Nb2VIr5 (Amm2) by revTPSS (remark: doubtful: it includes the strain energy of another functional's geometry) -> energy of mixing from V3Ir5 and Nb3Ir5 in the Amm2 structure -22.69 meV/atom